| crystal | symmetry | method | remark | formation energy from the elements [eV/atom] |
|---|---|---|---|---|
| TaMnRh6 | No. 123 | mBEEF | doubtful: it includes the strain energy of another functional's geometry | -0.44 |
| Cd7S2Se2Te3 | No. 12 | PET-OMat-S (machine-learned potential) | - | -0.38 |